First-principles data

Calculations on K₁₁La₉H₂O₁₈ [C2/m] with DFT (r2SCAN) yield an E_form of -2.57 eV per atom.

With DFT (r2SCAN), we obtain for Hf₁₅SnGe₁₆ [Cm] an E_form of -0.56 eV per atom.

With DFT (r2SCAN), we obtain for RaNb₂O₃ [I4/mmm] an E_form of -2.34 eV per atom.

With DFT (r2SCAN), we obtain for La₂HfN₂S₂ [I4₁/acd] an E_form of -2.20 eV per atom.